Computed values

We ran r2SCAN+rVV10 on the reaction O-W(NtBu)2(NMe2)* + H2O + H2O → O-W(NtBu)2(OH)* + HNMe2 + H2O (co-reactant's ligand exchange; following O-H* + W(NtBu)2(NMe2)2 → O-W(NtBu)2(NMe2)* + HNMe2; the grafted W is bonded to one O of the surface) on α-cristobalite SiO2(101) with 4.9 single silanols per nm² (1.63 nm² cell) (remark: this method missed its lab check on barriers) and found that its ΔE‡ relative to the adsorbed reactants is 0.22 eV, its saddle-point energy relative to the reactant asymptote is -0.41 eV, its back-reaction barrier from the surface-bound products is 1.05 eV and its overall barrier height including desorption, max(E_j − E_i) over all states i and later states j is 1.56 eV.
We ran rev-vdW-DF2 on a single Ta adatom on monolayer MoTe2 (unreacted with the surface) (remark: the same calculation in r2SCAN+rVV10 missed its lab check; rests on an intact structure that is metastable against reacting with the surface) and found that its binding energy relative to the free atom (positive = bound) is 2.23 eV.
We ran HSE06 ΔSCF on r2SCAN+rVV10 geometries on a surface Cu atom (bonded to O, and to Cl of the adsorbate; 0.7 Å below the adsorbate-free surface's top heavy atom) beside reacted SiMe3Cl (split into C3H9Si (on Cu and O) and Cl (on Cu)) on clean (111)-oriented Cu2O surface (surface coverage 0.81 nm⁻²) (remark: its lab check passed, but had no case like this; another termination may be more stable; the surface is metastable, as it has a lower form; includes a rearrangement of the slab; other products may be lower; less sure for a transition metal in a compound) and found that its Cu 2p3/2 binding energy shift relative to the substrate peak is 0.27 eV.
We ran ωB97X-D3(BJ) on the gas-phase protolysis Mo(CH2CHCH2)Cp(CO)2 + H2O2 → Mo(OOH)Cp(CO)2 + CH3CHCH2 and found that its first reactant's reacting Mo–C bond length is 2.20 Å, its Mayer bond order (MBO) of the reactive Mo–C bond in the first reactant is 1.98, its Hirshfeld stockholder charge of the first reactant's molybdenum atom is 0.38 e, its length of the reacting H–O bond in the second reactant is 0.97 Å and its Mayer bond order in reactant 2 of the H–O bond involved in the reaction is 0.98.
When a freestanding rutile-type SnO2 (P42/mnm) nanosheet with (100) faces and a thickness of 6 cation layers (2×1 lateral supercell (A = 30 Å²), top and bottom surfaces each carrying 3 HF) is calculated with one-shot HSE06 on r2SCAN+rVV10 orbitals and geometries (remark: not checked against measurements; some molecules are loosely bound and turn easily; sensitive to the arrangement of H), the ΔIP vs. bare film (bulk VBM reference, mean of both surfaces) is 0.42 eV.
When the reaction SiH2Cl2 → SiH2Cl* + Cl* (dissociative adsorption) on bare wurtzite ZnO(10-10) (computational cell spanning 1.34 nm^2) is calculated with r2SCAN+rVV10, the top of the slab's occupied states referenced to vacuum before the step is -5.91 eV and the pre-reaction slab LUMO (vs. vacuum) is -4.68 eV.
We ran r2SCAN on interstitial H near the interface of SiO2 on the polar faces of Al0.25Ga0.75N (interface 1, a-SiO2 on the metal face of Al0.25Ga0.75N(0001), 1.5 Å into the SiO2, charge +1: bonded to 1 O, charge -1: bonded to 1 Ga) (remark: one site in one model; shallow levels aren't counted) and found that its q(E_F = E_VBM), Al0.25Ga0.75N is 1 e and its most stable defect charge when the Fermi energy is at the bottom of the Al0.25Ga0.75N conduction band is -1 e.
We ran RPBE on r2SCAN geometries on Na migration by the vacancy mechanism in Ru2Al3 [I4/mmm] (on Ru's site, paired with a vacancy of Ru) (remark: not checked against measurements; an upper bound; activation energies built on it missed their lab check) and found that its in-plane migration barrier, (001) plane is 3.17 eV, its upper bound on the migration barrier for three-dimensional diffusion is 6.22 eV and its maximum saddle-point energy of the dopant-moving jumps, with the lowest dopant–vacancy pair as zero is 1.57 eV.